Calculated properties

DFT-r2SCAN predicts that a Ga atom (bonded to 4 O at 1.83 to 1.87 Å) (the higher in coupling of 2 such) in amorphous In-Ga-Zn-O (In:Ga:Zn = 1:4:1) (quenched structure 8, no defects) (remark: such values missed their lab check; a learned potential made the glass) has a gallium-71 quadrupolar coupling C_Q of 16.6 MHz and an electric field gradient asymmetry parameter of 0.68.

PBE0-D3(BJ)/SMD//B3LYP-D4 gives the aqueous cleavage of the Ge-Si bond of Ge(OH)2-Si on an edge of a ten-atom cage cut from silicon and capped with H, as on a (100) face, with Si elsewhere (a cluster model of SiGe) by HF (3 further explicit waters, etchant at 1 mol/L, a second alternative to the lowest path found, direct path with no adduct) (remark: this method missed its lab check; ωB97M-V's barriers for Ge and SiGe are far above those from measured etch rates) a largest free energy barrier at 25 °C measured from the reactants or any preceding minimum of 135.2 kJ/mol.

ωB97X-D3(BJ) gives gaseous La(vinyl)3⁻ (doublet, anion of: trivinyllanthanum) a minimum center–ligand bond length r(La–C) of 2.515 Å, a largest La–C separation between centre and ligand of 2.524 Å, a narrowest C–La–C angle of 107 ° and a widest angle at lanthanum between two La–C bonds of 113 °.

RPBE gives Al3Sc (scandium trialuminide) in Pm-3m (L12 phase, under P = 8 GPa, tensile loading along [100], remaining stress components relaxed, stress and strain referred to the hydrostatically compressed state) (remark: not checked against measurements; in r2SCAN an instability sets in before the peak) an ideal tensile strength (first maximum of the true stress) of 23.9 GPa and an engineering strain at the peak of the tensile stress–strain curve of 47.5 %.

HSE06//r²SCAN+rVV10 predicts that (0001)-oriented β-phase Si3N4 with surface densities of 6.0 F/nm² and 6.0 NH/nm², onto which 4.0 HF/nm² have then adsorbed (in-plane supercell area: 1.50 nm2) (remark: a rebuilt layer, which a real surface needn't reach) has a vacuum level shift relative to the unmodified surface, referenced to the electrostatic potential deep in the slab of -0.29 eV.

rev-vdW-DF2 gives the Al/Ru-terminated RuAl(110) slab with Sn substituted for one of its top-layer Ru atoms (remark: this method missed its lab check on pure metals) a Sn-for-Ru substitution energy vs. α-Sn(s) and Ru(s) of -1.07 eV and a segregation energy ΔE_seg referenced to a like site 4.2 Å beneath the surface (negative values favour this site) of -2.46 eV.

HSE06 on r²SCAN geometries gives an In atom (bonded to 6 O; 3.88 Å from the defect) at an O vacancy holding one H (charge -1; as H on metal; the missing O was bonded to 2 In and 1 Ga; nearest metals In at 2.0 Å, In at 2.1 Å, Ga at 2.1 Å, Zn at 2.7 Å and Zn at 3.2 Å) in amorphous In-Ga-Zn-O (In:Ga:Zn = 2:1:1) (remark: such values missed their lab check, which had only other elements; a learned potential made the glass; it may ionize in a larger cell; metals trap two of the electrons, and in HSE06 such forms are almost never as stable as charge +1) an indium-115 quadrupolar coupling C_Q of -210 MHz.

r²SCAN+rVV10//rev-vdW-DF2 predicts that Co(CO)3(NO) on the Si-terminated (111) surface of CoSi2 precovered with 5.4 N/nm² (periodic surface cell of 1.12 square nanometres) (remark: the same calculation in rev-vdW-DF2 missed its lab check on clean surfaces; the surface itself rearranges; the layer rearranges into a higher form than its reference, and a lower one may exist; the layer has a lower arrangement that the search missed; may include a further rebuilding of the surface; the layer is metastable) has an adsorption energy ΔE_ads (exothermic negative) of -2.03 eV.

DFT-r2SCAN predicts that interstitial He at the core of the basal 90° Shockley partial dislocation with C core atoms in SiC (carborundum) in P6_3mc (4H polytype, Burgers vector 1/3⟨1-100⟩, line along ⟨11-20⟩, glide plane (0001), core structure: glide set, with the double-period reconstruction, one defect per 12.3 Å of line) has a shortest bond length of He at the dislocation core in the 0 charge state of 2.06 Å, a Löwdin charge on He at the dislocation core in charge state 0 of 0.10 e, a distance of the lowest-energy site from the dislocation core centre, charge state 0 of 1.6 Å and an excess Voronoi volume, in the undecorated dislocation core, of the lowest-energy site for defect charge 0 of 3.6 %.

LAK on r²SCAN geometries gives selenium-doped InSb (F-43m) with a dopant concentration of 9.0×10²⁰ atoms/cm³ (6.25% of the antimony replaced) (without spin-orbit coupling, r2SCAN+rVV10 cell size and shape kept as before doping, periodically spaced neutral dopants) (remark: the same calculation in HSE06 missed its lab check; the sampled k-points may miss some valleys) an electron optical mass of 0.224 mₑ and a Drude plasma frequency of 2.35 eV.

r²SCAN+rVV10 gives the band of the bend of GeH bonded to three Ge (2 modes per cell) at the reacting site before the step AsH3(g) + H* → AsH2* + H2(g) (at a surface Ge atom) on hydrogen-terminated Ge(111) surface (slab model with a cell area of 1.2 nm²) (remark: not checked against measurements) an out-of-plane IR intensity per cell of 0.0 km/mol.

r²SCAN ΔSCF on r²SCAN+rVV10 geometries gives a surface Zr atom (bonded to 6 O, and to F of the adsorbate; 1.2 Å below the adsorbate-free surface's top heavy atom) beside intact adsorbed CF4 on bare m-ZrO2(-111) surface (0.75 nm⁻² coverage) (remark: its lab check passed, but had no case like this; its calibration, in a metal, may not carry over; less sure for a transition metal in a compound) an EB(Zr 3d5/2) (adsorbate-free surface E_vac = 0, calibrated to one experimental line) of 186.93 eV.